Calculated properties

According to r2SCAN with a full core hole, an O atom (neighbours Ga at 1.88 Å (which has 4 O), Zn at 2.02 Å (4 O), In at 2.15 Å (6 O), Zn at 2.19 Å (5 O)) in amorphous 5:1:6 indium-gallium-zinc oxide (undefected host, quenched structure no. 2, broadening width 1 eV, energies corrected to reproduce the experimental peak in ZnO) (remark: not checked against measurements; a learned potential made the glass) has a peak cross-section of the O K-edge absorption (1st of 2 peaks) of 1.13 Mb and a peak cross-section of the O K-edge absorption (2nd of 2 peaks) of 0.90 Mb.

According to transition-state theory on HSE06-D3(BJ)//r2SCAN+rVV10, the etch step (*Si)SiH2(OH) + HF(g) + H2O(g) → *SiH + H2O(g) + SiH2F(OH)(g) (HF breaking the last Si-Si back bond, with H2O as the proton's relay) on Si(111) with a full layer of H, one on each top Si atom (simulation cell with a 1.15 nm² cross-section parallel to the surface) (remark: r2SCAN+rVV10 missed its lab check on barriers) has a log10 of the rate constant of crossing the barrier in s⁻¹ (from the adsorbed state, 25 °C) of -11.3, a log10 of the rate constant of crossing the barrier in s⁻¹ (from the adsorbed state, 250 °C) of -1.9 and a log10 of the rate constant of crossing the barrier in s⁻¹ (from the adsorbed state, 600 °C) of 3.1.

At the HSE06 on r2SCAN geometries level, a Ga atom (bonded to 5 O; to 6 O without the defect; 2.25 Å from the defect) at an O vacancy (charge +2; the missing O was bonded to 4 Ga; nearest metals Ga at 2.1 Å, Ga at 2.1 Å, Ga at 2.1 Å, Ga at 2.2 Å and Ga at 3.3 Å) in a-InGaO (In:Ga = 1:2) (remark: such values missed their lab check; a learned potential made the glass) shows a quadrupole coupling C_Q of ⁷¹Ga of -12.5 MHz.

At the r2SCAN on r2SCAN+rVV10 geometries level, a surface Hf atom (bonded to 6 O, and to N of the adsorbate; 1.2 Å below the adsorbate-free surface's top heavy atom) beside reacted SiH2(NHtBu)2 (split into C4H12NSi (on Hf and O) and C4H10N (on Hf)) on bare monoclinic HfO2(-111) (coverage 0.76 per nm²) (remark: other products may be lower) shows a Bader charge of Hf (ground state) of 2.60 e and a Bader charge of Hf (with the core hole, counting its charge) of 2.71 e.

According to a collision-limit estimate on CCSD(T)//PBE0-D3(BJ) with Lindemann falloff, the gas-phase reaction CH3CH(CH3)NCHCHNC(CH2)CH3 → CH3CHNCHCHNC(CH2)CH3 + CH3 (remark: not checked against measurements) has a log10 of an upper bound on the rate constant in s⁻¹ (300 °C, in 100 Pa of N2) of -8.4.

According to ωB97M(2)//PBE0-D3(BJ), the gas-phase reaction [Al(OMe)3]2 → 2 Al(OMe)3 (remark: not checked against measurements) has a dissociation enthalpy at 298 K of 262.5 kJ/mol.

At the rev-vdW-DF2//PBE0-D3(BJ) level, the gas-phase reaction Al(CH3)ClF → AlF + CH3Cl (remark: not checked against measurements) shows a reaction enthalpy at 298 K of 260.5 kJ/mol.

According to r2SCAN-D4//PBE0-D3(BJ), the gas-phase reaction LiH → Li + H (remark: not checked against measurements) has a bond dissociation enthalpy at 298 K of 227.5 kJ/mol.